Simulation summary

methyl cyanide (space group Cmc21), pressurized to 3 GPa by PET-OMat-S+D3(BJ) (machine-learned potential) → volume per atom 8.2 A^3/atom
Cs2NaCoC6N6 (space group Fm-3m) by GLLB-SC → reciprocal of the direction-averaged inverse hole effective mass 5.672 mₑ
AsSBr (space group P-1) by DFT (LDA) (remark: doubtful: it includes the strain energy of another functional's geometry) → formation energy -0.46 eV atom⁻¹
Nb4WB6 (space group Cmmm) by MS0 → calculated band gap Eg 0.00 eV